DFT results

formula, symmetry, system, theory, remark, result
Ti2Hf4Si3Ge, "Cm, no. 8", -, rev-vdW-DF2, doubtful: it includes the strain energy of another functional's geometry, ΔH_mix relative to Hf2TiSi2 (C2/m) and Hf2TiGe2 (C2/m) 15.24 meV per atom
Ca3Pd2Au, Cmmm, "(010) surface, 7.4 Å film", HSE06, -, calculated bandgap energy 0.00 eV
Al2Cu4Zr3, "C2/m, no. 12", "(100) facet, 8.7 Å thick layer", LDA, -, work function 3.77 eV
Rh2UGe2, "P4/nmm, no. 129", "(100) facet, 4.1 Å thick layer", rVV10, not the ground state, work function 3.83 eV
Ga3Au4MgCa2, "P-4m2, no. 115", "neutral Au vacancy (site 3 of 3), periodic cell with 30 atoms", r2SCAN, -, DOS within ~0.4 eV of EF 0.424 states/eV per atom
Cu3Au-type Ir3Ti, -, "Cr-on-Ti substitution, site fraction 1/8", TM, -, ΔE_sub 2.05 eV
HgF2, Fm-3m, "(110) surface, 21.5 Å film", HSE06, -, electron affinity 5.65 eV
Sb2STe2, "P2/m, no. 10", -, r2SCAN+D3(BJ), doubtful: the gap is so narrow that the bands may be inverted, mh* (harmonic average over directions) 0.236 mₑ
Y3Ir, Pnma, "(100) surface, 3.6 Å film", PET-OMAD-S (machine-learned potential), -, specific surface energy 1.26 J m⁻²
BaMgAu2Ga, I-4m2, -, r2SCAN, -, a-axis lattice constant 4.469 Å; cell length c 12.02 Å
Cu2SrO3, "Cmmm, no. 65", "Li-on-Cu substitution, site fraction 1/12", PBEsol, -, DOS within ~0.4 eV of EF 0.295 states/eV per atom
Ti3Se, I-4, -, HSE06, -, calculated bandgap energy 0.00 eV